- amorphous SiO2 with 4.1 OH per nm², reaction O-H* + MoOF4 → O-MoOF3* + HF at a full inhibitor layer of (dimethylamino)trimethylsilane (bound by SiMe3(NMe2) + H* → SiC3H9* + C2H7N; 2.8 per nm²), 1.45 nm² cell: optB88-vdW//r2SCAN+rVV10 (remark: not checked against measurements; an unconfirmed saddle; one patch of a glass that a learned potential made; the slab has a lower form) apparent activation energy relative to the separated reactants 0.91 eV, activation barrier from the adsorbed state 1.49 eV, inhibitor-induced shift in transition-state energy (inhibited minus uninhibited surface, each at its best site) 1.45 eV
- InGaZnO₄ (amorphous, low density, 5.24 g/cm³), Ga atom (bonded to 5 O; 2.76 Å from the defect) at interstitial H (charge -1; as a hydroxyl; nearest metals In at 2.6 Å, In at 2.6 Å, Ga at 2.7 Å, Ga at 2.8 Å and In at 2.8 Å): HSE06 on r2SCAN geometries (remark: such values missed their lab check; a learned potential made the glass; metals trap two of the electrons, and in HSE06 such forms are almost never as stable as charge +1) ⁷¹Ga C_Q 17.6 MHz
- rhombohedral aluminum fluoride, C-on-Al substitution (C_Al): r2SCAN (remark: the spin is unsure) number of unpaired electrons in the +1 charge state 0.0, number of unpaired electrons in the 0 charge state 1, number of unpaired electrons in the -1 charge state 0.0, number of unpaired electrons in the -2 charge state 1, number of unpaired electrons in the -3 charge state 2, local magnetic moment on the C atom in charge state 0, within its PAW sphere 0.53 μ_B
- reaction of TaF₅ with N₂H₄ to form Ta(NH₂NH)F₄ and HF in the gas phase: r2SCAN-D4//ωB97X-D3(BJ) (remark: the same calculation in ωB97M-V missed its lab check on activation energies; the saddle lies below the separated products) activation enthalpy ΔH‡ at 298 K for the singlet pathway from isolated reactants 1.1 kJ mol⁻¹
- H:Si(001)-2×1, gain peak (mostly the antisymmetric stretch of H bonded to two Si) in the infrared difference spectrum (after less before, reacting groups only, field normal to the surface, 20 cm-1 line width) of the step H* + H* → H2(g) (with both atoms from the first of two neighbouring top atoms that aren't dimerised (SiH-H and SiH-H); each site atom also has an outer H), in-plane cell area of 2.4 nm²: r2SCAN+rVV10 (remark: not checked against measurements; this method's intensities are noisy on Si and Ge, and weak ones by twofold or more; the product may have lower forms) IR intensity gain per cell, expressed as a single line of equal peak height 5.4 km/mol
- the gas-phase dissociative ionization e⁻ + Ru(C4H6)(CO) → Ru(C4H6)⁺ + CO + 2 e⁻, ligand: butadiene: r2SCAN-D4//ωB97X-D3(BJ) (remark: not checked against measurements) E_th (thermochemical, 0 K) 8.96 eV
- ZrO₂ (polar orthorhombic Pca2₁) doped with Gd on 6.25% of the cation sublattice and charge-balanced by vacancies on 1.56% of O sites, biaxially strained (+3%) (001) film, single Zr₃₀Gd₂O₆₃ SQS, coherent polarization reversal, O-crossing path through Pbcm (cation planes traversed): HSE06 on r2SCAN+rVV10 geometries (remark: 4f levels left out) calculated E_gap (at the transition state) 4.17 eV
- gallium zinc oxide (amorphous, 1 Ga per 1 Zn), Zn atom (bonded to 4 O; 3.78 Å from the defect) at interstitial H (charge -1; as H on metal; nearest metals Zn at 1.7 Å, Zn at 1.8 Å, Ga at 2.5 Å, Zn at 3.1 Å and Ga at 3.3 Å): HSE06 on r2SCAN geometries (remark: such values missed their lab check; a learned potential made the glass; usually not the lowest form at this charge) ⁶⁷Zn NMR quadrupolar coupling parameter C_Q 13.6 MHz
- a-InGaZnO (In:Ga:Zn = 1:1:4), O atom (neighbours Ga at 1.87 Å (which has 4 O), Zn at 1.95 Å (4 O), Zn at 2.03 Å (5 O), Zn at 2.20 Å (5 O); 3.74 Å from the defect) at an O vacancy (charge +2; the missing O was bonded to 1 In, 1 Ga and 1 Zn; nearest metals Ga at 1.9 Å, In at 2.1 Å, Zn at 2.3 Å, Zn at 3.2 Å and Zn at 3.3 Å), broadening = 1 eV, energy calibrated to expt. ZnO peak: LAK with a full core hole on r2SCAN geometries (remark: such values missed their lab check; a learned potential made the glass; includes a lasting rearrangement of the glass) O K-edge onset energy (σ = 0.25 Mb) 532.36 eV, O K-edge XAS centroid (528–548 eV) 538.83 eV, O K-edge XAS peak position (1st of 2 peaks) 534.4 eV, photon energy of O K-edge absorption peak 2 of 2 544.8 eV
- gaseous Fe(CO)3(CNMe)⁺, doublet, cation of: tricarbonyl(methyl isocyanide)iron: r2SCAN-D4//ωB97X-D3(BJ) (remark: a ground state's spin is unsure) electronic energy difference E(quartet) − E(doublet) 0.50 eV
- CH2CCH2 adsorbed on Al-terminated RuAl(100): detailed balance with unit sticking on optB88-vdW//rev-vdW-DF2 (remark: the same calculation in rev-vdW-DF2 missed its lab check on binding energies) log10(k_des/s⁻¹) at 200 °C -1.4, log10(k_des/s⁻¹) at 300 °C 1.9, log10(k_des/s⁻¹) at 400 °C 4.1
- the reaction TaF5* + AlH3* → AlH3F* + TaF4* on Al-terminated Al3Ta(110): optB88-vdW//rev-vdW-DF2 (remark: this method puts whole depositions too far uphill) reaction energy for separately adsorbed reactants and products -0.10 eV
- am-Al₂O₃ with a surface F concentration of 7.2 at./nm², surface Al atom (bonded to 4 O and F, and to F of the adsorbate; 1.7 Å below the adsorbate-free surface's top heavy atom) beside intact adsorbed XeF2, surface coverage 0.90 nm⁻²: r2SCAN ΔSCF on r2SCAN+rVV10 geometries (remark: its lab check passed, but had no case like this; one small patch, and a learned potential made the glass; the surface is metastable, as it has a lower form; its calibration, in a metal, may not carry over; at best metastable, as a reacted form is lower) Al 2p3/2 binding energy (referenced to the vacuum level of the adsorbate-free surface, calibrated to one measured line) 81.93 eV
- bare TiN(100) slab, inhibitor layer of hexanethiol (bound by HexSH → C6H13S* + ½ H2), A = 1.78 nm² per cell: r2SCAN+rVV10 (remark: this method missed its lab check on layers' densities and losses) differential reaction energy per molecule between coverages of 3.9 and 4.5 nm⁻² -1.17 eV, differential reaction energy per molecule between coverages of 4.5 and 5 nm⁻² -1.83 eV, differential reaction energy per molecule between coverages of 5 and 5.6 nm⁻² -1.72 eV
- bare monoclinic-phase HfO₂ (001) substrate, C atom (in C2H5O; bonded to 2 H, O and C) of reacted EtOH (split into C2H5O (on Hf) and H (on O)), surface coverage 0.95 nm⁻²: PBEsol ΔSCF on r2SCAN+rVV10 geometries (remark: not checked against measurements; the surface is metastable, as it has a lower form; other products may be lower) core-level C 1s binding-energy shift (relative to C bonded to 2 H, O and C in gaseous EtOH) -0.60 eV
- one Ga atom on free-standing monolayer 1H-MoS2 with a vacancy of one Mo and all its six S neighbours: r2SCAN+rVV10 (remark: this method missed its lab check; the empty opening is metastable) binding strength at the deepest site, measured from the isolated atom (positive if bound) 6.25 eV, formation energy at the most stable site, referenced to bulk Ga -3.22 eV, most favorable site energy, adatom on the perfect sheet as reference -4.84 eV
- am-In₂O₃, O atom (bonded to 4 In; 3.16 Å from the defect) at an O vacancy holding one H (charge +1; as H on metal; the missing O was bonded to 3 In; nearest metals In at 1.9 Å, In at 2.0 Å, In at 2.9 Å, In at 3.6 Å and In at 3.7 Å): r2SCAN (remark: such values missed their lab check; a learned potential made the glass; the sign means little, as η is near 1) NQCC C_Q for ¹⁷O -2.81 MHz, quadrupole asymmetry parameter η 0.90
- Hf-alloyed SrTiO₃ perovskite with 2 Hf on the Ti sublattice per 8 formula units, a single unstressed quasirandom cell of Cc symmetry, pseudocubic lattice parameters a ≤ b ≤ c: r2SCAN+rVV10 (remark: not checked against measurements; functionals give different space groups) cell length a 3.943 Å, cell length b 3.943 Å, cell length c 3.959 Å, cell volume per formula unit 61.54 Å3, average inter-octahedral bond angle at the shared anions 166.9 °, maximum absolute deviation of the lattice angles α, β, γ from 90° 0.2 °
- clean GaAs(110) surface with an adsorbed Mo_2 cluster, lowest-energy structure found, surface reactions included: r2SCAN+rVV10 (remark: this method missed its lab check; it reacts with the surface, and a lower structure may well be missing) energy gain per atom on clustering of isolated adatoms (positive if clustering is favorable) 0.54 eV, ΔE per atom relative to bulk metal 2.56 eV, cohesive energy per atom of the adsorbed cluster, including its bonding to the surface, vs. free atoms (positive = bound) 3.43 eV
- WOBr₃⁺ formation from gas-phase WOBr₄ (e⁻ + WOBr₄ → WOBr₃⁺ + Br + 2e⁻): r2SCAN-D4//ωB97X-D3(BJ) (remark: not checked against measurements) E_th (thermochemical, 0 K) 9.93 eV
- Cl replacing Al at the coincidence interface between RuAl(110) and Ti(0001), one impurity atom per 1.26 nm², near-coincidence match of 10:18 surface cells, in-plane rotation 5.3°, misfit accommodated by straining the titanium -2.2% and -4.2%: r2SCAN (remark: not checked against measurements; an idealized interface, with no sites tried inside the Ti) lowest segregation energy, referenced to a substitutional site in bulk RuAl (negative values favour segregation) -1.23 eV
- CHCCHC adsorbed on the Cu(111) surface: optB88-vdW//rev-vdW-DF2 (remark: the same calculation in rev-vdW-DF2 missed its lab check) ΔE_f [CH₄(g)/H₂(g) reference] 7.56 eV
- reaction Ti(cyclo[CCHCHCHCHCH])(C6H6)* → Ti(C6H6)* + cyclo[CCHCHCHCHCH]* on Al-terminated γ-TiAl(110): harmonic transition-state theory on r2SCAN+rVV10//rev-vdW-DF2 (remark: the same calculation in rev-vdW-DF2 missed its lab check on barriers; the energy of spin polarization is rev-vdW-DF2's; the program warned about an electronic state; the slab's lower magnetic state isn't used) log₁₀(k_−1/s⁻¹), reverse step, per site with θ = 1 for each reacting adsorbate, T = 300 °C 9.1
- Ar + Br system (two neutral atoms in free space), best candidate found for the electronic ground state: scalar-relativistic r2SCAN E_HOMO at R = 1.1 Å -2.39 eV, E_HOMO at R = 1.2 Å -2.35 eV, E_HOMO at R = 1.3 Å -2.31 eV, E_HOMO at R = 1.4 Å -2.29 eV, E_HOMO at R = 1.5 Å -2.10 eV, E_HOMO at R = 1.6 Å -2.20 eV